First-principles data

- NbCsF3 in Pm-3m: DFT-r2SCAN formation energy -2.6 eV/atom
- Pd3Na2H8 in Cmmm: DFT-r2SCAN formation energy -0.2 eV/atom
- CuMgLiGe in F-43m: DFT-PBE formation energy -0.2 eV/atom
- FeTaP in Pnma: DFT-PBE formation energy -0.9 eV/atom
- BPN2F2 in P2_1: DFT-r2SCAN formation energy -1.7 eV/atom
- Al2Os2La in I4/mmm: DFT-r2SCAN formation energy -0.3 eV/atom
- Co4YB in P6/mmm: DFT-r2SCAN formation energy -0.2 eV/atom
- TiCsF4 in P4/mmm: DFT-PBEsol formation energy -3.2 eV/atom
- MnLu2Se4 in Fd-3m: DFT-r2SCAN formation energy -1.8 eV/atom
- UGe2 in Cmmm: DFT-r2SCAN formation energy -0.4 eV/atom; vs lab value: formation enthalpy -20.9 kcal/mol (298 K)
- RhRbOF4 in C2/m: r2SCAN+rVV10 formation energy -1.9 eV/atom
- Cr2FeCl6 in Pnnm: r2SCAN+U formation energy -1.3 eV/atom
- ZnPbCs2F6 in Fm-3m: r2SCAN+rVV10 formation energy -2.8 eV/atom
- coulsonite (V2FeO4): DFT-r2SCAN formation energy -2.3 eV/atom
- Ir2YLa2 in P4/mbm: DFT-r2SCAN formation energy -0.7 eV/atom
- ThAl2SrO6 in Pmma: DFT-r2SCAN formation energy -3.6 eV/atom
- MgLi2SiO4 in I-42m: DFT-r2SCAN formation energy -2.8 eV/atom
- hexagonal Laves phase Re2Gd: DFT-r2SCAN formation energy -0.1 eV/atom
- CdSbS2Cl in Pnma: r2SCAN+rVV10 formation energy -0.8 eV/atom
- Ga3AgIr2Th3 in P-62m: DFT-r2SCAN formation energy -0.8 eV/atom
- OsLaC2 in Amm2: DFT-PBE formation energy -0.1 eV/atom
- Ru2SeS3 in P21: DFT-r2SCAN formation energy -0.6 eV/atom
- alpha-ThSi2-type LaSi2 in I41/amd, no spin: DFT-r2SCAN formation energy -0.7 eV/atom; vs lab value: LaSi2 (I41/amd): formation enthalpy -183 kJ/mol, or -0.633 eV/atom (298 K)
- FeLaPbBaO6 in P1: r2SCAN+U formation energy -2.4 eV/atom